TaMo4CN4 [P3m1, #156] was studied in DFT (r2SCAN), where its heat of formation equals -0.58 eV per atom.
Within optB88-vdW, Ba2Ag2SeTeF2 [P4mm, #99] (biaxial ε∥ = +1.5%, (100) plane) is found to have a mean atomic volume of 24.9 Å³/atom.
Al4AsSb3 [P-4m2] was studied in WC, where its effective mass of electrons equals 0.13 m_0.
CaTiPt2Ge [I-4m2, #119] was studied in optB88-vdW, where its heat of formation equals -0.86 eV per atom.